Computed values

r2SCAN run on Al2HfO5 (#63) finished: K0 = 178 GPa
r2SCAN run on ScZr3Sb2 (#99) finished: K0 = 102 GPa
r²SCAN+rVV10 run on GaSb2Te (#123) finished: K0 = 58 GPa
r2SCAN run on PrAl22O34 (#1) finished: K0 = 161 GPa